r²SCAN+rVV10//rev-vdW-DF2 predicts that the sublimation Zn2(C9H20N3)2(hmds)2(s) → Zn2(C9H20N3)2(hmds)2(g) (C9H20N3 has SMILES CCN(CC)C(=[N-])N(CC)CC) (molecular crystal, space group P-1, 2 formula units per primitive cell) (remark: the same calculation in rev-vdW-DF2 missed its lab check on differences between like compounds) has a magnitude of the static lattice energy (vibrations neglected) of 180.4 kJ/mol and an approximate solid-to-gas enthalpy change at 298 K (static energy change − 2RT) of 175.4 kJ/mol. r²SCAN ΔSCF on HSE06 geometries predicts that a Si atom (bonded to 4 O at 1.59 to 1.70 Å; 2.7 Å from the defect's centre; 1.6 Å into the amorphous SiO2 from the interface) at an O vacancy with added 2 H (charge +4; 0.3 Å into the amorphous HfO2 from the interface) in a stack of amorphous HfO2 film on amorphous SiO2 (remark: atoms' shifts narrowly missed their lab check; one small model of the interface; includes a wider rearrangement of the stack; an unsure alignment; the passivant doesn't stay bonded at the defect; the frozen core made Si's shifts 12% too large in test molecules) has a Si 2p binding energy shift relative to the average inside the defect-free amorphous SiO2 of 1.94 eV. harmonic transition-state theory on rev-vdW-DF2 gives C2H5* → CH3* + CH2* on Al-terminated Ni2Al3(10-11) (remark: this method missed its lab check on barriers) a decadic logarithm of the forward rate coefficient in s⁻¹ at 200 °C of -6.5, a decadic logarithm of the forward rate coefficient in s⁻¹ at 300 °C of -3.1, a decadic logarithm of the forward rate coefficient in s⁻¹ at 400 °C of -0.6 and a log10 of the reverse rate constant in s⁻¹ at 300 °C, per site at unit coverages of -7.7. r²SCAN ΔSCF on HSE06 geometries gives an O atom (bonded to 3 Al at 1.76 to 1.87 Å; 3.2 Å from the defect's centre; 5.0 Å into the amorphous Al2O3 from the interface) at an O vacancy (charge 0; 2.8 Å into the amorphous Al2O3 from the interface) in a stack of Al2O3 on As-terminated In0.5Ga0.5As(001) (remark: atoms' shifts narrowly missed their lab check; one small model of the interface; the alloy is an ordered stand-in; not converged with the cell's size) a ΔE_B(O 1s) relative to the same atom in the defect-free system of -0.67 eV. hybrid DFT (HSE06) gives a F_O-Y_Zr pair in monoclinic O2Zr (P21/c) (in its lowest form at each charge) (remark: not checked against measurements) a lowest principal elastic dipole moment at charge 0 (positive sign: defect expands the lattice) of 5.0 eV, a second-largest principal component of the elastic dipole tensor for charge state 0 (positive if the defect expands the lattice) of 8.1 eV and a largest principal value of the elastic dipole tensor in charge state 0 (positive for lattice expansion) of 11.6 eV. transition-state theory on rev-vdW-DF2//r²SCAN+rVV10 gives the ligand transfer F* + TiCl4 → Cl* + TiFCl3, which hands Cl to a top Hf atom (originally bonded to 5 F and 3 O; already with 2 Cl in place of as many F; already 2.8 Å from its original site) on F-terminated m-HfO2(-111) (18.3 F nm⁻²) (1.31 nm² cell) (remark: r2SCAN+rVV10 missed its lab check on barriers; a higher saddle may lie on the way; a lower path may exist; the barrier may be largely the molecule's release from another site; the starting surface has a lower form; the surface is metastable, as it has a lower form) a log10(rate/s⁻¹) per free site, from the gas at 1 Torr and 150 °C of -9.2, a log10(rate/s⁻¹) per free site, from the gas at 1 Torr and 250 °C of -7.5 and a log10(rate/s⁻¹) per free site, from the gas at 1 Torr and 350 °C of -6.2. r²SCAN+rVV10 with HSE06 band edges gives Pb_Bi in tellurobismuthite (Bi2Te3) (remark: this method missed its lab check) a most positive thermodynamically stable charge state of 0.00 e and a lowest value of q among the stable charge states of -1 e. DFT (r2SCAN) predicts that the V(110) surface (Im-3m) (16.9 Å slab, relaxed in the 1×1 cell, cut between atomic planes 2.11 Å apart, for the outermost V atom) (remark: r2SCAN probably overstates the clean faces' magnetism) has an outward displacement from the ideal bulk position of -0.12 Å, a lateral displacement relative to the bulk-terminated position of 0.00 Å, a Bader effective charge Q of -0.10 e, a shortest V-V interatomic distance of 2.49 Å and a local magnetic moment of 0.70 Bohr magnetons.